First-principles data

formula, space group, case, method, remark, enthalpy of formation [eV atom⁻¹]
orthorhombic In2PAs, Pmn21, -, PBE, -, -0.25
monoclinic ZrHfS2Se2, Cm, "2D slab, 1 layer thick", LAK, doubtful: it includes the strain energy of another functional's geometry, -1.62